| formula | symmetry | case | theory | average DOS within approximately ±0.2 eV of the Fermi level [states/eV per atom] |
|---|---|---|---|---|
| AlMo3 | #71 | (010) surface plane, 6.6 Å film | DFT-r2SCAN | 0.791 |